Calculated properties

With DFT (r2SCAN), we obtain for monoclinic Al2Ge2O7 in C2/c a net moment of 0.00 μB/atom.

Calculations on rhombohedral BiSb3Te6 in R3m with r2SCAN+rVV10 yield a density of 6.66 g/cm³, an energy above competing phases of -1 meV/atom and a cohesive energy of 2.76 eV/atom.

Calculations on Al4B6O15 in R3 with r2SCAN, from the elastic constants yield a longitudinal sound speed of a polycrystal of 8.86 km/s, a shear sound speed of a polycrystal of 5.35 km/s and a Debye temperature from the elastic constants of 803 K.

Calculations on monoclinic TiV5C6 in C2/m with DFT (r2SCAN) yield a resistivity at 300 K of a square wire 8 nm wide in r2SCAN, with any correction for spin-orbit coupling of 52.9 μΩ cm, a Drude lifetime of the electrons at 300 K in r2SCAN, with any correction for spin-orbit coupling of 4.7 fs, a phonon-limited resistivity at 77 K by Ziman's formula in r2SCAN, with any correction for spin-orbit coupling of 4.25 μΩ cm, a plasma energy in r2SCAN, with any correction for spin-orbit coupling of 4.79 eV, a rise of the phonon-limited resistivity with temperature at 300 K in r2SCAN, with any correction for spin-orbit coupling of 0.424 % per K and a ratio of the highest to the lowest resistivity by direction of 1.39.

Calculations on RbCO2N5 in Cc with r2SCAN+rVV10 yield a density of 2.56 g/cm³, an energy above competing phases of 612 meV/atom and a cohesive energy of 4.43 eV/atom.

Calculations on the (31-1) surface of Ag2CuCoO4 in P2/m with DFT (r2SCAN) (remark: may be polar) yield a surface energy of 1.23 J/m2.

With Meep, on r2SCAN, we obtain for orthorhombic Sr2IrO3 in Immm a contrast of the mask's dense lines of 99.9 % and a mask's difference in best focus between two pitches of 16.2 nm.

With DFT (r2SCAN), we obtain for orthorhombic SrZnGa in Imm2 a volume of 23.4 Å³/atom.

Calculations on trigonal TmAgTe2 in P3m1 (temperature: 300) with DFT (r2SCAN) yield a lattice thermal conductivity in its best direction at 300 K by the Boltzmann equation in r2SCAN of 0.96 W/(m K), a mean lattice thermal conductivity with one isotope of each element at 300 K by the Boltzmann equation in r2SCAN of 0.85 W/(m K), a share of the heat-carrying phonons' scattering that is by four-phonon collisions at 300 K by the Boltzmann equation in r2SCAN of 26.9 %, a free path beyond which half of the heat is carried at 300 K by the Boltzmann equation in r2SCAN of 38.3 nm, a lattice thermal conductivity along a at 300 K by the Boltzmann equation in r2SCAN of 0.96 W/(m K) and a lattice thermal conductivity along b at 300 K by the Boltzmann equation in r2SCAN of 0.96 W/(m K).

With Boltzmann equation in r2SCAN+rVV10, we obtain for orthorhombic CsMgAlF6 in Imma a share of the lattice thermal conductivity that is tunnelling between modes at 300 K by the Boltzmann equation in r2SCAN of 19.91 %, a ratio of the best direction's lattice thermal conductivity to the worst's at 300 K by the Boltzmann equation in r2SCAN of 1.48, a lattice thermal conductivity in its worst direction at 300 K by the Boltzmann equation in r2SCAN of 2.07 W/(m K), a mean width of the phonons, as a share of their frequency, at 300 K by the Boltzmann equation in r2SCAN of 2.59 % and a mean lattice thermal conductivity in r2SCAN with dispersion forces at 300 K of 2.53 W/(m K).

Calculations on orthorhombic Mg2ZnO3 in Cmc21 with hybrid DFT (HSE06) yield a calculated least direct gap of 4.30 eV.

With r2SCAN+U, we obtain for orthorhombic CuCrTeO6 in Pnn2 a shear modulus of 107 GPa and a Young's modulus of 272 GPa.

With linear response in r2SCAN, we obtain for orthorhombic Sc5NbRu6 in Immm an electron-phonon coupling λ in r2SCAN, with any correction for spin-orbit coupling of 0.25.

With Boltzmann equation in the hybrid HSE06, we obtain for orthorhombic MgCd2O3 in Cmc21 (temperature: 300) a mean lattice thermal conductivity at 300 K by the Boltzmann equation in HSE06 of 11.04 W/(m K), a lattice thermal conductivity in its worst direction at 300 K by the Boltzmann equation in HSE06 of 9.05 W/(m K), a ratio of the best direction's lattice thermal conductivity to the worst's at 300 K by the Boltzmann equation in HSE06 of 1.46, a mean width of the phonons, as a share of their frequency, at 300 K by the Boltzmann equation in HSE06 of 1.21 % and a share of the lattice thermal conductivity that is tunnelling between modes at 300 K by the Boltzmann equation in HSE06 of 1.44 %.

Calculations on the (100) orthorhombic N2O surface in Pnma with r2SCAN+rVV10 yield a surface energy of 0.10 J/m2.

Calculations on hexagonal CaB2C6 in P6/mmm with r2SCAN+rVV10 yield a bulk modulus of 143 GPa.